formula, system, theory, remark, Hf 4f binding energy shift with respect to the average peak position within the monoclinic HfO2 without the defect [eV], "Hf 4f ΔBE, initial-state part (ref. mean line inside defect-free m-HfO2) [eV]", final-state contribution to the Hf 4f core-level shift relative to the average line inside defect-free monoclinic HfO2 [eV]
layer of (001)-oriented m-HfO2 with an amorphous SiO2 underlayer, Hf atom (bonded to 6 O at 2.03 to 2.24 Å and 1 Si at 3.08 Å; 2.1 Å from the defect's centre; 1.0 Å into the monoclinic HfO2 from the interface) at an O vacancy (charge 0; 0.6 Å into the amorphous SiO2 from the interface) in a stack, PBEsol ΔSCF on HSE06 geometries, atoms' shifts narrowly missed their lab check; one small model of the interface; the frozen core made Hf's shifts 21% too large in test molecules, 0.30, 0.33, -0.03